First-principles data

Crystal  Symmetry  Method  Result
Co4ZnGa5  P4/mmm  r²SCAN + SOC  MAE/V 0.17 MJ/m³; magnetic anisotropy energy (MAE) 0.032 meV per magnetic atom
RuFeHf2  P4/mmm, #123  r²SCAN + SOC  MAE/V -1.39 MJ/m³; magnetic anisotropy energy (MAE) -0.56 meV per magnetic atom
Pt6NiFe5  Cmmm, #65  r²SCAN + SOC  MAE/V 3.79 MJ/m³; magnetic anisotropy energy (MAE) 0.65 meV per magnetic atom; anisotropy field Ba 6.9 T; hardness parameter κ 1.58; upper limit of the energy product 379 kJ/m³
CuNi2Fe  Pmmm, #47  r²SCAN + SOC  MAE/V 0.66 MJ/m³; magnetic anisotropy energy (MAE) 0.061 meV per magnetic atom; anisotropy field Ba 1.5 T; hardness parameter κ 0.82; upper limit of the energy product 248 kJ/m³
Co3MnTi4  P4/mmm, #123  r²SCAN + SOC  MAE/V 0.017 MJ/m³; magnetic anisotropy energy (MAE) 0.0036 meV per magnetic atom; anisotropy field Ba 0.18 T; hardness parameter κ 0.62; upper limit of the energy product 11 kJ/m³
MnCu5Al2  P4/mmm  r²SCAN + SOC  MAE/V 0.077 MJ/m³; magnetic anisotropy energy (MAE) 0.048 meV per magnetic atom
Ir2RhNi  Pmm2, #25  r²SCAN + SOC  MAE/V 1.68 MJ/m³; magnetic anisotropy energy (MAE) 0.55 meV per magnetic atom
Ni3Pt3Al2  Pmmm  r²SCAN + SOC  MAE/V 0.33 MJ/m³; magnetic anisotropy energy (MAE) 0.072 meV per magnetic atom; anisotropy field Ba 4.2 T; hardness parameter κ 3.23; upper limit of the energy product 8 kJ/m³
half-Heusler PtGdSb  -  r²SCAN + SOC  MAE/V -0.91 MJ/m³; magnetic anisotropy energy (MAE) -0.41 meV per magnetic atom
Pt3Cr5  Cmmm, #65  r²SCAN + SOC  MAE/V 2.14 MJ/m³; magnetic anisotropy energy (MAE) 0.31 meV per magnetic atom; anisotropy field Ba 16 T; hardness parameter κ 4.85; upper limit of the energy product 23 kJ/m³
MnNaGeF5  C2/c, #15  r²SCAN + SOC  MAE/V 0.0061 MJ/m³; magnetic anisotropy energy (MAE) 0.0046 meV per magnetic atom
Sr3Fe2TeO9  P-3c1  r²SCAN + SOC  MAE/V 0.028 MJ/m³; magnetic anisotropy energy (MAE) 0.016 meV per magnetic atom
vacancy-ordered double perovskite TcCs2Cl6  Fm-3m, #225  r²SCAN + SOC  MAE/V 0.0055 MJ/m³; magnetic anisotropy energy (MAE) 0.0091 meV per magnetic atom
Rh5CoMo2  Amm2, #38  r²SCAN + SOC  MAE/V 0.13 MJ/m³; magnetic anisotropy energy (MAE) 0.088 meV per magnetic atom
MnCaO2  Pmmn, #59  r²SCAN + SOC  MAE/V 0.029 MJ/m³; magnetic anisotropy energy (MAE) 0.0089 meV per magnetic atom
CrLiGe2O6  C2/c, #15  r²SCAN + SOC  MAE/V 0.024 MJ/m³; magnetic anisotropy energy (MAE) 0.017 meV per magnetic atom
Pt12PdRh3  P4/mmm, #123  r²SCAN + SOC  MAE/V -1.59 MJ/m³; magnetic anisotropy energy (MAE) -0.80 meV per magnetic atom
Pd6VHf  P4/mmm, #123  r²SCAN + SOC  MAE/V 0.0075 MJ/m³; magnetic anisotropy energy (MAE) 0.0057 meV per magnetic atom
AgPd3Fe2  P4/mmm, #123  r²SCAN + SOC  MAE/V -0.50 MJ/m³; magnetic anisotropy energy (MAE) -0.14 meV per magnetic atom
Rh3Ni3Ti2  Pmmm, #47  r²SCAN + SOC  MAE/V 0.061 MJ/m³; magnetic anisotropy energy (MAE) 0.0097 meV per magnetic atom; anisotropy field Ba 0.73 T; hardness parameter κ 1.32; upper limit of the energy product 9 kJ/m³
GaMn2MoN  P4/mmm, #123  r²SCAN + SOC  MAE/V 0.26 MJ/m³; magnetic anisotropy energy (MAE) 0.052 meV per magnetic atom
CoVSrAs2  I-4m2, #119  r²SCAN + SOC  MAE/V -0.56 MJ/m³; magnetic anisotropy energy (MAE) -0.17 meV per magnetic atom
Fe2Sc6Ge  Immm, #71  r²SCAN + SOC  MAE/V 0.063 MJ/m³; magnetic anisotropy energy (MAE) 0.036 meV per magnetic atom
GaV2Ti  Cmcm, #63  r²SCAN + SOC  MAE/V 0.011 MJ/m³; magnetic anisotropy energy (MAE) 0.0040 meV per magnetic atom